At the r2SCAN meta-GGA level, Lu₂BiAs in P6₃/mmc, no. 194 shows a minimum over directions of the r2SCAN phonon-limited resistivity ρ at 300 K of 25.66 μΩ·cm, a maximum-to-minimum directional resistivity ratio from the r²SCAN functional of 1.83, a r2SCAN electron-phonon resistivity at 77 K in the Ziman approximation of 5.51 μΩ·cm, a r2SCAN relative temperature coefficient of the electron-phonon resistivity, d(ln ρ)/dT, at 300 K of 0.35 % per K, a Drude relaxation time at 300 K (r2SCAN) of 25.5 fs and a Drude plasma frequency calculated with r2SCAN of 2.52 eV. According to r2SCAN meta-GGA, Tc₂Al in I4/mmm, no. 139 has a minimum over directions of the r2SCAN phonon-limited resistivity ρ at 300 K of 12.25 μΩ·cm. According to r2SCAN meta-GGA, ScSiH in Cmcm, no. 63 has a minimum over directions of the r2SCAN phonon-limited resistivity ρ at 300 K of 13.49 μΩ·cm, a maximum-to-minimum directional resistivity ratio from the r²SCAN functional of 2.06, a r2SCAN electron-phonon resistivity at 77 K in the Ziman approximation of 1.89 μΩ·cm, a r2SCAN relative temperature coefficient of the electron-phonon resistivity, d(ln ρ)/dT, at 300 K of 0.454 % per K, a Drude relaxation time at 300 K (r2SCAN) of 20.2 fs and a Drude plasma frequency calculated with r2SCAN of 3.54 eV. According to r2SCAN meta-GGA, Li₂NiSi in P4/nmm, no. 129 has a minimum over directions of the r2SCAN phonon-limited resistivity ρ at 300 K of 14.10 μΩ·cm. According to r2SCAN meta-GGA, MgPd₆Pb in Fm-3m, no. 225 has a minimum over directions of the r2SCAN phonon-limited resistivity ρ at 300 K of 17.79 μΩ·cm, a maximum-to-minimum directional resistivity ratio from the r²SCAN functional of 1, a r2SCAN electron-phonon resistivity at 77 K in the Ziman approximation of 3.49 μΩ·cm, a r2SCAN relative temperature coefficient of the electron-phonon resistivity, d(ln ρ)/dT, at 300 K of 0.35 % per K, a Drude relaxation time at 300 K of 16.9 fs and a Drude plasma frequency calculated with r2SCAN of 4.04 eV. At the r2SCAN meta-GGA level, D022-TiGa₃ in I4/mmm, no. 139 shows a minimum over directions of the r2SCAN phonon-limited resistivity ρ at 300 K of 11.55 μΩ·cm, a maximum-to-minimum directional resistivity ratio from the r²SCAN functional of 1.11, a r2SCAN electron-phonon resistivity at 77 K in the Ziman approximation of 1.60 μΩ·cm, a r2SCAN relative temperature coefficient of the electron-phonon resistivity, d(ln ρ)/dT, at 300 K of 0.37 % per K, a Drude relaxation time at 300 K (r2SCAN) of 17.6 fs and a Drude plasma frequency calculated with r2SCAN of 4.83 eV. At the r2SCAN meta-GGA level, NaPb3 in Pm-3m shows a minimum over directions of the r2SCAN phonon-limited resistivity ρ at 300 K of 29.20 μΩ·cm, a maximum-to-minimum directional resistivity ratio from the r²SCAN functional of 1, a r2SCAN electron-phonon resistivity at 77 K in the Ziman approximation of 7.01 μΩ·cm, a r2SCAN relative temperature coefficient of the electron-phonon resistivity, d(ln ρ)/dT, at 300 K of 0.34 % per K, a Drude relaxation time at 300 K (r2SCAN) of 3.1 fs and a Drude plasma frequency calculated with r2SCAN of 7.34 eV. According to r2SCAN meta-GGA, ThGe in Fm-3m, no. 225 has a minimum over directions of the r2SCAN phonon-limited resistivity ρ at 300 K of 37.28 μΩ·cm, a maximum-to-minimum directional resistivity ratio from the r²SCAN functional of 1, a r2SCAN electron-phonon resistivity at 77 K in the Ziman approximation of 6.06 μΩ·cm, a r2SCAN relative temperature coefficient of the electron-phonon resistivity, d(ln ρ)/dT, at 300 K of 0.36 % per K, a Drude relaxation time at 300 K of 55.7 fs and a Drude plasma frequency calculated with r2SCAN of 1.54 eV. At the r2SCAN meta-GGA level, CaIr₂Si₂ in I4/mmm, no. 139 shows a minimum over directions of the r2SCAN phonon-limited resistivity ρ at 300 K of 8.82 μΩ·cm, a maximum-to-minimum directional resistivity ratio from the r²SCAN functional of 1.5, a r2SCAN electron-phonon resistivity at 77 K in the Ziman approximation of 1.38 μΩ·cm, a r2SCAN relative temperature coefficient of the electron-phonon resistivity, d(ln ρ)/dT, at 300 K of 0.396 % per K, a Drude relaxation time at 300 K (r2SCAN) of 20.7 fs and a Drude plasma frequency calculated with r2SCAN of 4.56 eV. At the r2SCAN meta-GGA level, TiAl2Si in I-4m2 shows a minimum over directions of the r2SCAN phonon-limited resistivity ρ at 300 K of 28.76 μΩ·cm, a maximum-to-minimum directional resistivity ratio from the r²SCAN functional of 2.39, a r2SCAN electron-phonon resistivity at 77 K in the Ziman approximation of 2.27 μΩ·cm, a r2SCAN relative temperature coefficient of the electron-phonon resistivity, d(ln ρ)/dT, at 300 K of 0.433 % per K, a Drude relaxation time at 300 K (r2SCAN) of 44.3 fs and a Drude plasma frequency calculated with r2SCAN of 1.76 eV. According to r2SCAN meta-GGA, rock-salt zirconium mononitride in Fm-3m, no. 225 has a minimum over directions of the r2SCAN phonon-limited resistivity ρ at 300 K of 14.45 μΩ·cm. At the r2SCAN meta-GGA level, Pt₂CdZn in P4/mmm, no. 123 shows a minimum over directions of the r2SCAN phonon-limited resistivity ρ at 300 K of 2.74 μΩ·cm, a maximum-to-minimum directional resistivity ratio from the r²SCAN functional of 1.43, a r2SCAN electron-phonon resistivity at 77 K in the Ziman approximation of 0.68 μΩ·cm, a r2SCAN relative temperature coefficient of the electron-phonon resistivity, d(ln ρ)/dT, at 300 K of 0.347 % per K, a Drude relaxation time at 300 K of 27.7 fs and a Drude plasma frequency calculated with r2SCAN of 7.18 eV. According to r2SCAN meta-GGA, YPd₂Be₅ in P-6m2, no. 187 has a minimum over directions of the r2SCAN phonon-limited resistivity ρ at 300 K of 25.85 μΩ·cm, a maximum-to-minimum directional resistivity ratio from the r²SCAN functional of 1.11, a r2SCAN electron-phonon resistivity at 77 K in the Ziman approximation of 3.30 μΩ·cm, a r2SCAN relative temperature coefficient of the electron-phonon resistivity, d(ln ρ)/dT, at 300 K of 0.426 % per K, a Drude relaxation time at 300 K (r2SCAN) of 10.5 fs and a Drude plasma frequency calculated with r2SCAN of 4.10 eV. According to r2SCAN meta-GGA, AcOsSi3 in I4mm has a minimum over directions of the r2SCAN phonon-limited resistivity ρ at 300 K of 27.46 μΩ·cm. According to r2SCAN meta-GGA, NaCaNi2N2 in P-4m2 has a minimum over directions of the r2SCAN phonon-limited resistivity ρ at 300 K of 2.30 μΩ·cm, a maximum-to-minimum directional resistivity ratio from the r²SCAN functional of 131.76, a r2SCAN electron-phonon resistivity at 77 K in the Ziman approximation of 0.26 μΩ·cm, a relative temperature coefficient of the electron-phonon resistivity, d(ln ρ)/dT, at 300 K of 0.48 % per K, a Drude relaxation time at 300 K (r2SCAN) of 68.1 fs and a Drude plasma frequency calculated with r2SCAN of 4.57 eV. According to r2SCAN meta-GGA, L12 ZrPt₃ has a minimum over directions of the r2SCAN phonon-limited resistivity ρ at 300 K of 11.15 μΩ·cm, a maximum-to-minimum directional resistivity ratio from the r²SCAN functional of 1, a r2SCAN electron-phonon resistivity at 77 K in the Ziman approximation of 1.88 μΩ·cm, a r2SCAN relative temperature coefficient of the electron-phonon resistivity, d(ln ρ)/dT, at 300 K of 0.36 % per K, a Drude relaxation time at 300 K (r2SCAN) of 80.2 fs and a Drude plasma frequency calculated with r2SCAN of 2.34 eV. According to r2SCAN meta-GGA, LiMg2Ga in Fm-3m has a minimum over directions of the r2SCAN phonon-limited resistivity ρ at 300 K of 26.29 μΩ·cm, a maximum-to-minimum directional resistivity ratio from the r²SCAN functional of 1, a phonon-limited electrical resistivity at 77 K from the Ziman formula of 4.29 μΩ·cm, a r2SCAN relative temperature coefficient of the electron-phonon resistivity, d(ln ρ)/dT, at 300 K of 0.36 % per K, a Drude relaxation time at 300 K (r2SCAN) of 13.1 fs and a Drude plasma frequency calculated with r2SCAN of 3.77 eV. According to r2SCAN meta-GGA, Li₄PdH₄ in I4/mmm, no. 139 has a minimum over directions of the r2SCAN phonon-limited resistivity ρ at 300 K of 13.41 μΩ·cm, a maximum-to-minimum directional resistivity ratio from the r²SCAN functional of 456.36, a r2SCAN electron-phonon resistivity at 77 K in the Ziman approximation of 1.31 μΩ·cm, a relative temperature coefficient of the electron-phonon resistivity, d(ln ρ)/dT, at 300 K of 0.599 % per K, a Drude relaxation time at 300 K (r2SCAN) of 51.0 fs and a Drude plasma frequency calculated with r2SCAN of 2.18 eV. According to r2SCAN meta-GGA, Ba₄InSn₃ in Pmm2, no. 25 has a minimum over directions of the r2SCAN phonon-limited resistivity ρ at 300 K of 58.10 μΩ·cm. At the r2SCAN meta-GGA level, LiCa₂Pt₂ in Immm, no. 71 shows a minimum over directions of the r2SCAN phonon-limited resistivity ρ at 300 K of 4.89 μΩ·cm, a maximum-to-minimum directional resistivity ratio from the r²SCAN functional of 2.48, a r2SCAN electron-phonon resistivity at 77 K in the Ziman approximation of 1.46 μΩ·cm, a r2SCAN relative temperature coefficient of the electron-phonon resistivity, d(ln ρ)/dT, at 300 K of 0.36 % per K, a Drude relaxation time at 300 K of 25.5 fs and a Drude plasma frequency calculated with r2SCAN of 4.92 eV. According to r2SCAN meta-GGA, LaMg₂Ga₂ in I4/mmm, no. 139 has a minimum over directions of the r2SCAN phonon-limited resistivity ρ at 300 K of 20.13 μΩ·cm, a maximum-to-minimum directional resistivity ratio from the r²SCAN functional of 1.59, a r2SCAN electron-phonon resistivity at 77 K in the Ziman approximation of 4.03 μΩ·cm, a r2SCAN relative temperature coefficient of the electron-phonon resistivity, d(ln ρ)/dT, at 300 K of 0.357 % per K, a Drude relaxation time at 300 K (r2SCAN) of 15.3 fs and a Drude plasma frequency calculated with r2SCAN of 3.73 eV. At the r2SCAN meta-GGA level, Lu2IrPd in Fm-3m shows a minimum over directions of the r2SCAN phonon-limited resistivity ρ at 300 K of 5.75 μΩ·cm, a maximum-to-minimum directional resistivity ratio from the r²SCAN functional of 1, a r2SCAN electron-phonon resistivity at 77 K in the Ziman approximation of 1.18 μΩ·cm, a r2SCAN relative temperature coefficient of the electron-phonon resistivity, d(ln ρ)/dT, at 300 K of 0.34 % per K, a Drude relaxation time at 300 K of 24.3 fs and a Drude plasma frequency calculated with r2SCAN of 5.92 eV. According to r2SCAN meta-GGA, La₂LuSn in P4/mmm, no. 123 has a minimum over directions of the r2SCAN phonon-limited resistivity ρ at 300 K of 73.81 μΩ·cm, a maximum-to-minimum directional resistivity ratio from the r²SCAN functional of 1.12, a r2SCAN electron-phonon resistivity at 77 K in the Ziman approximation of 18.00 μΩ·cm, a r2SCAN relative temperature coefficient of the electron-phonon resistivity, d(ln ρ)/dT, at 300 K of 0.34 % per K, a Drude relaxation time at 300 K (r2SCAN) of 4.8 fs and a Drude plasma frequency calculated with r2SCAN of 3.56 eV. At the r2SCAN meta-GGA level, Li₂Cu₂H in R-3m, no. 166 shows a minimum over directions of the r2SCAN phonon-limited resistivity ρ at 300 K of 4.06 μΩ·cm, a maximum-to-minimum directional resistivity ratio from the r²SCAN functional of 9.39, a r2SCAN electron-phonon resistivity at 77 K in the Ziman approximation of 0.83 μΩ·cm, a r2SCAN relative temperature coefficient of the electron-phonon resistivity, d(ln ρ)/dT, at 300 K of 0.39 % per K, a Drude relaxation time at 300 K (r2SCAN) of 21.8 fs and a Drude plasma frequency calculated with r2SCAN of 6.23 eV. According to r2SCAN meta-GGA, TiP-type zirconium monoarsenide has a minimum over directions of the r2SCAN phonon-limited resistivity ρ at 300 K of 32.29 μΩ·cm, a maximum-to-minimum directional resistivity ratio from the r²SCAN functional of 1.61, a r2SCAN electron-phonon resistivity at 77 K in the Ziman approximation of 5.30 μΩ·cm, a r2SCAN relative temperature coefficient of the electron-phonon resistivity, d(ln ρ)/dT, at 300 K of 0.366 % per K, a Drude relaxation time at 300 K (r2SCAN) of 15.2 fs and a Drude plasma frequency calculated with r2SCAN of 2.95 eV. At the r2SCAN meta-GGA level, Li3Pt3H4 in Pmmm shows a minimum over directions of the r2SCAN phonon-limited resistivity ρ at 300 K of 1.79 μΩ·cm, a maximum-to-minimum directional resistivity ratio from the r²SCAN functional of 5.35, a r2SCAN electron-phonon resistivity at 77 K in the Ziman approximation of 0.36 μΩ·cm, a r2SCAN relative temperature coefficient of the electron-phonon resistivity, d(ln ρ)/dT, at 300 K of 0.531 % per K, a Drude relaxation time at 300 K (r2SCAN) of 24.5 fs and a Drude plasma frequency calculated with r2SCAN of 7.69 eV. According to r2SCAN meta-GGA, MgPd in P4/mmm, no. 123 has a minimum over directions of the r2SCAN phonon-limited resistivity ρ at 300 K of 3.50 μΩ·cm, a maximum-to-minimum directional resistivity ratio from the r²SCAN functional of 1.51, a r2SCAN electron-phonon resistivity at 77 K in the Ziman approximation of 0.80 μΩ·cm, a r2SCAN relative temperature coefficient of the electron-phonon resistivity, d(ln ρ)/dT, at 300 K of 0.36 % per K, a Drude relaxation time at 300 K (r2SCAN) of 21.6 fs and a Drude plasma frequency calculated with r2SCAN of 7.07 eV. According to r2SCAN meta-GGA, SrMg2Pd2 in I4/mmm has a minimum over directions of the r2SCAN phonon-limited resistivity ρ at 300 K of 5.38 μΩ·cm, a maximum-to-minimum directional resistivity ratio from the r²SCAN functional of 1.32, a r2SCAN electron-phonon resistivity at 77 K in the Ziman approximation of 1.14 μΩ·cm, a r2SCAN relative temperature coefficient of the electron-phonon resistivity, d(ln ρ)/dT, at 300 K of 0.358 % per K, a Drude relaxation time at 300 K (r2SCAN) of 27.0 fs and a Drude plasma frequency calculated with r2SCAN of 5.31 eV. According to r2SCAN meta-GGA, ScCoAl5 in P4/mmm has a minimum over directions of the r2SCAN phonon-limited resistivity ρ at 300 K of 8.70 μΩ·cm, a maximum-to-minimum directional resistivity ratio from the r²SCAN functional of 2.39, a phonon-limited electrical resistivity at 77 K from the Ziman formula of 0.89 μΩ·cm, a r2SCAN relative temperature coefficient of the electron-phonon resistivity, d(ln ρ)/dT, at 300 K of 0.41 % per K, a Drude relaxation time at 300 K (r2SCAN) of 23.3 fs and a Drude plasma frequency calculated with r2SCAN of 4.41 eV. At the r2SCAN meta-GGA level, ThTiGe3 in P63/mmc shows a minimum over directions of the r2SCAN phonon-limited resistivity ρ at 300 K of 32.86 μΩ·cm, a maximum-to-minimum directional resistivity ratio from the r²SCAN functional of 1.46, a r2SCAN electron-phonon resistivity at 77 K in the Ziman approximation of 6.12 μΩ·cm, a r2SCAN relative temperature coefficient of the electron-phonon resistivity, d(ln ρ)/dT, at 300 K of 0.37 % per K, a Drude relaxation time at 300 K (r2SCAN) of 10.6 fs and a Drude plasma frequency calculated with r2SCAN of 3.33 eV. According to r2SCAN meta-GGA, NbO-type tungsten mononitride has a minimum over directions of the r2SCAN phonon-limited resistivity ρ at 300 K of 19.20 μΩ·cm, a maximum-to-minimum directional resistivity ratio from the r²SCAN functional of 1, a r2SCAN electron-phonon resistivity at 77 K in the Ziman approximation of 2.74 μΩ·cm, a r2SCAN relative temperature coefficient of the electron-phonon resistivity, d(ln ρ)/dT, at 300 K of 0.39 % per K, a Drude relaxation time at 300 K (r2SCAN) of 8.4 fs and a Drude plasma frequency calculated with r2SCAN of 5.52 eV. According to r2SCAN meta-GGA, Sc2BiAs in P63/mmc has a minimum over directions of the r2SCAN phonon-limited resistivity ρ at 300 K of 24.00 μΩ·cm, a maximum-to-minimum directional resistivity ratio from the r²SCAN functional of 1.79, a r2SCAN electron-phonon resistivity at 77 K in the Ziman approximation of 3.86 μΩ·cm, a r2SCAN relative temperature coefficient of the electron-phonon resistivity, d(ln ρ)/dT, at 300 K of 0.37 % per K, a Drude relaxation time at 300 K (r2SCAN) of 24.2 fs and a Drude plasma frequency calculated with r2SCAN of 2.68 eV.